Simulation summary

InGaZnO4 with an amorphous structure, O atom (bonded to 1 In, 1 Ga and 1 Zn; to 1 In, 1 Ga and 2 Zn without the defect; 1.86 Å from the defect) at interstitial H (charge -1; as a hydroxyl; nearest metals Ga at 2.2 Å, Zn at 2.4 Å, Ga at 2.4 Å, In at 2.9 Å and Ga at 3.0 Å)
functional: r²SCAN
remark: not checked against measurements; a learned potential made the glass; metals trap two of the electrons, and in HSE06 such forms are almost never as stable as charge +1; includes a lasting rearrangement of the glass; without the cell's charged background, about 0.2 eV higher per unit of positive charge; with the core hole its sign may differ
initial-state O 1s core-level binding energy shift relative to the O average in the defect-free film: -0.35 eV
initial-state O 1s core-level binding energy shift relative to the same atom in the defect-free structure: -0.46 eV